Calculated properties

In the lab, unstrained MnPd (CuAuI type, P4/mmm) shows an ordered moment of 4.4 μB (for Mn, 298 K, neutron diffraction). MnPd in P4/mmm (under uniaxial strain of +1.5% in the [001] direction, other dimensions fixed) was studied in rSCAN, where its electronic DOS in a window of about ±0.4 eV centered on the Fermi energy equals 0.373 states/eV per atom and its largest atomic spin magnetic moment equals 4.040 μB.
TiCo3 in R-3m was studied in r²SCAN (remark: doubtful), where its electronic DOS in a window of about ±0.4 eV centered on the Fermi energy equals 0.883 states/eV per atom, its spin polarisation near the Fermi level equals -74.95 % and its largest atomic spin magnetic moment equals 1.444 μB.